Computed values

gaseous FeCp, name: (cyclopentadienyl)iron by binary-encounter-Bethe (BEB) theory on Hartree-Fock orbitals with an ωB97M-V threshold (remark: not checked against measurements; Hartree-Fock's electronic state may differ from DFT's; a ground state's spin is unsure) → total electron ionization cross section at 50 eV 13.7 Å², total electron ionization cross section at 70 eV 14.3 Å², total electron ionization cross section at 100 eV 13.8 Å², total electron ionization cross section at 200 eV 11.1 Å², total electron ionization cross section at 500 eV 6.66 Å², total electron ionization cross section at 1000 eV 4.10 Å²
gaseous Ru(Me-amd)2(CO)2, name: dicarbonylbis(N,N'-dimethylacetamidinato)ruthenium by binary-encounter-Bethe (BEB) theory on Hartree-Fock orbitals with an ωB97M-V threshold (remark: not checked against measurements; Hartree-Fock's electronic state may differ from DFT's) → total electron ionization cross section at 50 eV 35.5 Å², total electron ionization cross section at 70 eV 38.4 Å², total electron ionization cross section at 100 eV 38.1 Å², total electron ionization cross section at 200 eV 31.1 Å², total electron ionization cross section at 500 eV 18.7 Å², total electron ionization cross section at 1000 eV 11.4 Å²
gaseous YI2, name: yttrium diiodide by binary-encounter-Bethe (BEB) theory on Hartree-Fock orbitals with an ωB97M-V threshold (remark: not checked against measurements; Hartree-Fock's electronic state may differ from DFT's) → total electron ionization cross section at 50 eV 15.7 Å², total electron ionization cross section at 70 eV 15.2 Å², total electron ionization cross section at 100 eV 13.8 Å², total electron ionization cross section at 200 eV 9.98 Å², total electron ionization cross section at 500 eV 5.47 Å², total electron ionization cross section at 1000 eV 3.23 Å²
gaseous MoCp(OH)2, name: (cyclopentadienyl)dihydroxomolybdenum by binary-encounter-Bethe (BEB) theory on Hartree-Fock orbitals with an ωB97M-V threshold (remark: not checked against measurements; Hartree-Fock's electronic state may differ from DFT's; a ground state's spin is unsure) → total electron ionization cross section at 50 eV 17.5 Å², total electron ionization cross section at 70 eV 18.9 Å², total electron ionization cross section at 100 eV 18.7 Å², total electron ionization cross section at 200 eV 15.2 Å², total electron ionization cross section at 500 eV 9.14 Å², total electron ionization cross section at 1000 eV 5.59 Å²
gaseous Mo(NtBu)(NH2)2, name: diamido(tert-butylimido)molybdenum by binary-encounter-Bethe (BEB) theory on Hartree-Fock orbitals with an ωB97M-V threshold (remark: not checked against measurements; Hartree-Fock's electronic state may differ from DFT's; a ground state's spin is unsure) → total electron ionization cross section at 50 eV 22.2 Å², total electron ionization cross section at 70 eV 23.4 Å², total electron ionization cross section at 100 eV 22.8 Å², total electron ionization cross section at 200 eV 18.2 Å², total electron ionization cross section at 500 eV 10.7 Å², total electron ionization cross section at 1000 eV 6.51 Å²
gaseous Ta(NMe2)3, name: tris(dimethylamido)tantalum by binary-encounter-Bethe (BEB) theory on Hartree-Fock orbitals with an ωB97M-V threshold (remark: not checked against measurements; Hartree-Fock's electronic state may differ from DFT's) → total electron ionization cross section at 50 eV 28.4 Å², total electron ionization cross section at 70 eV 29.7 Å², total electron ionization cross section at 100 eV 28.7 Å², total electron ionization cross section at 200 eV 22.6 Å², total electron ionization cross section at 500 eV 13.2 Å², total electron ionization cross section at 1000 eV 7.97 Å²
gaseous FeH, name: iron monohydride by binary-encounter-Bethe (BEB) theory on Hartree-Fock orbitals with an ωB97M-V threshold (remark: not checked against measurements; Hartree-Fock's electronic state may differ from DFT's) → total electron ionization cross section at 50 eV 4.31 Å², total electron ionization cross section at 70 eV 4.28 Å², total electron ionization cross section at 100 eV 4.04 Å², total electron ionization cross section at 200 eV 3.26 Å², total electron ionization cross section at 500 eV 2.05 Å², total electron ionization cross section at 1000 eV 1.30 Å²
gaseous Co(EtCp), name: (ethylcyclopentadienyl)cobalt by binary-encounter-Bethe (BEB) theory on Hartree-Fock orbitals with an ωB97M-V threshold (remark: not checked against measurements; Hartree-Fock's electronic state may differ from DFT's) → total electron ionization cross section at 50 eV 17.0 Å², total electron ionization cross section at 70 eV 18.1 Å², total electron ionization cross section at 100 eV 17.8 Å², total electron ionization cross section at 200 eV 14.5 Å², total electron ionization cross section at 500 eV 8.81 Å², total electron ionization cross section at 1000 eV 5.44 Å²
gaseous Mn(CO)4, name: tetracarbonylmanganese by binary-encounter-Bethe (BEB) theory on Hartree-Fock orbitals with an ωB97M-V threshold (remark: not checked against measurements; its ionization threshold is unsure; Hartree-Fock's electronic state may differ from DFT's; a ground state's spin is unsure) → total electron ionization cross section at 50 eV 11.1 Å², total electron ionization cross section at 70 eV 12.6 Å², total electron ionization cross section at 100 eV 13.0 Å², total electron ionization cross section at 200 eV 11.5 Å², total electron ionization cross section at 500 eV 7.33 Å², total electron ionization cross section at 1000 eV 4.62 Å²
gaseous SiMe3(NEtMe), name: (ethylmethylamino)trimethylsilane by binary-encounter-Bethe (BEB) theory on Hartree-Fock orbitals with an ωB97M-V threshold (remark: not checked against measurements) → total electron ionization cross section at 50 eV 20.9 Å², total electron ionization cross section at 70 eV 22.2 Å², total electron ionization cross section at 100 eV 21.6 Å², total electron ionization cross section at 200 eV 17.0 Å², total electron ionization cross section at 500 eV 9.87 Å², total electron ionization cross section at 1000 eV 5.96 Å²
gaseous RhCp(OH2), name: aqua(cyclopentadienyl)rhodium by binary-encounter-Bethe (BEB) theory on Hartree-Fock orbitals with an ωB97M-V threshold (remark: not checked against measurements; Hartree-Fock's electronic state may differ from DFT's) → total electron ionization cross section at 50 eV 19.4 Å², total electron ionization cross section at 70 eV 20.4 Å², total electron ionization cross section at 100 eV 19.9 Å², total electron ionization cross section at 200 eV 16.0 Å², total electron ionization cross section at 500 eV 9.50 Å², total electron ionization cross section at 1000 eV 5.79 Å²
gaseous ZnH(NEt2), name: (diethylamido)hydridozinc by binary-encounter-Bethe (BEB) theory on Hartree-Fock orbitals with an ωB97M-V threshold (remark: not checked against measurements) → total electron ionization cross section at 50 eV 15.0 Å², total electron ionization cross section at 70 eV 16.1 Å², total electron ionization cross section at 100 eV 15.8 Å², total electron ionization cross section at 200 eV 12.9 Å², total electron ionization cross section at 500 eV 7.88 Å², total electron ionization cross section at 1000 eV 4.90 Å²
gaseous Al(EtCp)Me, name: (ethylcyclopentadienyl)(methyl)aluminium by binary-encounter-Bethe (BEB) theory on Hartree-Fock orbitals with an ωB97M-V threshold (remark: not checked against measurements) → total electron ionization cross section at 50 eV 21.6 Å², total electron ionization cross section at 70 eV 22.4 Å², total electron ionization cross section at 100 eV 21.5 Å², total electron ionization cross section at 200 eV 16.6 Å², total electron ionization cross section at 500 eV 9.60 Å², total electron ionization cross section at 1000 eV 5.78 Å²
gaseous Ti(NEt2)2, name: bis(diethylamido)titanium by binary-encounter-Bethe (BEB) theory on Hartree-Fock orbitals with an ωB97M-V threshold (remark: not checked against measurements; Hartree-Fock's electronic state may differ from DFT's) → total electron ionization cross section at 50 eV 28.3 Å², total electron ionization cross section at 70 eV 30.1 Å², total electron ionization cross section at 100 eV 29.4 Å², total electron ionization cross section at 200 eV 23.4 Å², total electron ionization cross section at 500 eV 13.8 Å², total electron ionization cross section at 1000 eV 8.38 Å²
gaseous Rh(MeCp)(C2H4)2, name: bis(ethylene)(methylcyclopentadienyl)rhodium by binary-encounter-Bethe (BEB) theory on Hartree-Fock orbitals with an ωB97M-V threshold (remark: not checked against measurements; Hartree-Fock's electronic state may differ from DFT's) → total electron ionization cross section at 50 eV 27.6 Å², total electron ionization cross section at 70 eV 29.3 Å², total electron ionization cross section at 100 eV 28.6 Å², total electron ionization cross section at 200 eV 22.9 Å², total electron ionization cross section at 500 eV 13.5 Å², total electron ionization cross section at 1000 eV 8.20 Å²
gaseous InEt2, name: diethylindium by binary-encounter-Bethe (BEB) theory on Hartree-Fock orbitals with an ωB97M-V threshold (remark: not checked against measurements) → total electron ionization cross section at 50 eV 15.2 Å², total electron ionization cross section at 70 eV 16.0 Å², total electron ionization cross section at 100 eV 15.4 Å², total electron ionization cross section at 200 eV 12.2 Å², total electron ionization cross section at 500 eV 7.26 Å², total electron ionization cross section at 1000 eV 4.43 Å²
gaseous HfCpCl2, name: dichloro(cyclopentadienyl)hafnium by binary-encounter-Bethe (BEB) theory on Hartree-Fock orbitals with an ωB97M-V threshold (remark: not checked against measurements; Hartree-Fock's electronic state may differ from DFT's) → total electron ionization cross section at 50 eV 19.6 Å², total electron ionization cross section at 70 eV 20.6 Å², total electron ionization cross section at 100 eV 19.9 Å², total electron ionization cross section at 200 eV 15.6 Å², total electron ionization cross section at 500 eV 9.06 Å², total electron ionization cross section at 1000 eV 5.47 Å²
gaseous SbI2, name: antimony diiodide by binary-encounter-Bethe (BEB) theory on Hartree-Fock orbitals with an ωB97M-V threshold (remark: not checked against measurements) → total electron ionization cross section at 50 eV 15.3 Å², total electron ionization cross section at 70 eV 14.8 Å², total electron ionization cross section at 100 eV 13.3 Å², total electron ionization cross section at 200 eV 9.50 Å², total electron ionization cross section at 500 eV 5.13 Å², total electron ionization cross section at 1000 eV 3.00 Å²
gaseous In(NH2)2, name: diamidoindium by binary-encounter-Bethe (BEB) theory on Hartree-Fock orbitals with an ωB97M-V threshold (remark: not checked against measurements) → total electron ionization cross section at 50 eV 8.78 Å², total electron ionization cross section at 70 eV 9.36 Å², total electron ionization cross section at 100 eV 9.22 Å², total electron ionization cross section at 200 eV 7.58 Å², total electron ionization cross section at 500 eV 4.65 Å², total electron ionization cross section at 1000 eV 2.88 Å²
gaseous W(CO)3(N2), name: tricarbonyl(dinitrogen)tungsten by binary-encounter-Bethe (BEB) theory on Hartree-Fock orbitals with an ωB97M-V threshold (remark: not checked against measurements; its ionization threshold is unsure; Hartree-Fock's electronic state may differ from DFT's) → total electron ionization cross section at 50 eV 15.1 Å², total electron ionization cross section at 70 eV 16.4 Å², total electron ionization cross section at 100 eV 16.4 Å², total electron ionization cross section at 200 eV 13.7 Å², total electron ionization cross section at 500 eV 8.36 Å², total electron ionization cross section at 1000 eV 5.16 Å²
gaseous ZrO, name: zirconium monoxide by binary-encounter-Bethe (BEB) theory on Hartree-Fock orbitals with an ωB97M-V threshold (remark: not checked against measurements; its ionization threshold is unsure; Hartree-Fock's electronic state may differ from DFT's; a ground state's spin is unsure; spin-contaminated) → total electron ionization cross section at 50 eV 7.29 Å², total electron ionization cross section at 70 eV 7.29 Å², total electron ionization cross section at 100 eV 6.88 Å², total electron ionization cross section at 200 eV 5.34 Å², total electron ionization cross section at 500 eV 3.12 Å², total electron ionization cross section at 1000 eV 1.89 Å²
gaseous FeCpCl(CO)2, name: dicarbonylchloro(cyclopentadienyl)iron by binary-encounter-Bethe (BEB) theory on Hartree-Fock orbitals with an ωB97M-V threshold (remark: not checked against measurements; Hartree-Fock's electronic state may differ from DFT's) → total electron ionization cross section at 50 eV 19.7 Å², total electron ionization cross section at 70 eV 21.4 Å², total electron ionization cross section at 100 eV 21.4 Å², total electron ionization cross section at 200 eV 17.8 Å², total electron ionization cross section at 500 eV 10.9 Å², total electron ionization cross section at 1000 eV 6.74 Å²
gaseous Si(NMe2)2(NEtMe), name: bis(dimethylamido)(ethylmethylamido)silicon by binary-encounter-Bethe (BEB) theory on Hartree-Fock orbitals with an ωB97M-V threshold (remark: not checked against measurements) → total electron ionization cross section at 50 eV 27.0 Å², total electron ionization cross section at 70 eV 28.7 Å², total electron ionization cross section at 100 eV 28.0 Å², total electron ionization cross section at 200 eV 22.2 Å², total electron ionization cross section at 500 eV 13.0 Å², total electron ionization cross section at 1000 eV 7.88 Å²
gaseous Hf(NMe2)3(OH), name: tris(dimethylamido)(hydroxo)hafnium by binary-encounter-Bethe (BEB) theory on Hartree-Fock orbitals with an ωB97M-V threshold (remark: not checked against measurements; Hartree-Fock's electronic state may differ from DFT's) → total electron ionization cross section at 50 eV 27.1 Å², total electron ionization cross section at 70 eV 29.0 Å², total electron ionization cross section at 100 eV 28.6 Å², total electron ionization cross section at 200 eV 23.0 Å², total electron ionization cross section at 500 eV 13.6 Å², total electron ionization cross section at 1000 eV 8.29 Å²